According to HSE06-D3(BJ)//r2SCAN+rVV10, the reaction GaI2* + F* + SiI4(g) → GaI3* + SiFI3(g) at a top Ga atom (originally bonded to 3 F and 2 O) on fluorinated (010)-oriented beta-phase Ga2O3, fluorine areal density 11.6×10¹⁴ cm⁻² (1.37 nm² cell) (remark: not checked against measurements; a state may be metastable; the surface is metastable, as it has a lower form) has a reaction energy of the ligand's uptake of -0.78 eV.
At the rev-vdW-DF2//r2SCAN+rVV10 level, the reaction Ga* + F* + Sn(acac)2(g) → Ga(acac)* + SnF(acac)(g) at a top Ga atom (originally bonded to 6 F) on GaF3(01-12) (6-fold coordinated site) (2.01 nm² cell) (remark: not checked against measurements) shows a reaction energy of the ligand's uptake of -1.28 eV.
According to HSE06-D3(BJ)//r2SCAN+rVV10, the reaction Al(C2H5)2* + F* + Zn(C2H5)2(g) → Al(C2H5)3* + ZnF(C2H5)(g) at a top Al atom (originally bonded to 5 F) on 5-coordinate surface site on α-AlF3(01-12) (1.92 nm² cell) (remark: not checked against measurements; a state may be metastable) has a reaction energy of the ligand's uptake of 1.09 eV.
According to ωB97M-V//r2SCAN+rVV10, the reaction Hf* + F* + Zn(C2H5)2(g) → Hf(C2H5)* + ZnF(C2H5)(g) at a top Hf atom (originally bonded to 5 F and 1 O) on amorphous HfO2 (6.7 F nm⁻²) (1.19 nm² cell) (remark: not checked against measurements; one patch of a glass that a learned potential made; the surface is metastable, as it has a lower form) has a reaction energy of the ligand's uptake of 1.04 eV.